When cyclo[CH(SiH3)CHCHCHCH] adsorbed on Co/Si-terminated CoSi(100) is calculated with rev-vdW-DF2 (remark: some starts fell apart, so it may be short-lived), the shortest Si–Co bond length between adsorbate and surface is 2.29 Å, the shortest adsorbate-surface Si-Si bond length is 2.90 Å, the shortest H–Co bond length between adsorbate and surface is 1.51 Å, the shortest C–Co bond length between adsorbate and surface is 2.06 Å, the maximum Si-H bond length within the adsorbate is 1.85 Å and the Si–C bond length in the adsorbate is 1.94 Å.
We ran vdW-DF2 on SiH3(ads) on clean Co(0001) (coverage 1.19 per nm², intact) and found that its shortest bond from adsorbate Si to surface Co is 2.29 Å.
When cyclo-CH(SiH2)CHCHCHCH adsorbed on the Co/Si-terminated CoSi2(110) surface is calculated with rev-vdW-DF2, the shortest Si–Co bond length between adsorbate and surface is 2.30 Å, the shortest adsorbate-surface Si-Si bond length is 2.34 Å, the shortest H–Co bond length between adsorbate and surface is 1.59 Å, the shortest C–Si bond length between adsorbate and surface is 1.94 Å, the maximum Si-H bond length within the adsorbate is 1.68 Å and the Si–C bond length in the adsorbate is 1.91 Å.